According to r²SCAN, B4PAsSb2 [Amm2] (+1.5% biaxial strain in the (010) plane) has a cell parameter a of 3.551 Å, a cell length b of 6.969 Å, a length of lattice vector c of 10.13 Å, a volumetric mass density of 5.202 g cm⁻³, an average nearest-neighbor distance of 2.105 Å and a d_min(Sb–first shell) of 2.219 Å. At the r²SCAN level, CsRbSn2O3 [R-3m] shows a cell parameter a of 6.139 Å, a length of lattice vector c of 16.15 Å, a volumetric mass density of 4.762 g cm⁻³, an average nearest-neighbor distance of 2.364 Å, a d_min(Cs–first shell) of 3.222 Å and a longest Cs–neighbour distance in the first coordination sphere of 3.222 Å. At the HSE level, MgSe2TeZn2 [#44] shows a cell parameter a of 4.179 Å, a cell length b of 12.68 Å, a length of lattice vector c of 5.931 Å, a volumetric mass density of 4.655 g cm⁻³ and an average nearest-neighbor distance of 2.519 Å. According to HSE, ordered Mg0.125Cd0.875S0.125Se0.875 [#156] (-1% biaxial strain in the (0001) plane) has a cell parameter a of 4.267 Å, a length of lattice vector c of 28.31 Å, a volumetric mass density of 5.193 g cm⁻³, an average nearest-neighbor distance of 2.613 Å, a d_min(Se–first shell) of 2.581 Å and a longest Se–neighbour distance in the first coordination sphere of 2.663 Å.